Calculated properties

compound & symmetry & case & method & remark & hole mass (harmonic mean over directions) [m_e] \\
\hline
PbS & - & 2D slab & GGA-PBE & - & 0.179 \\
Sn2SiGeO8 & P1 & - & LDA & doubtful & 4.493 \\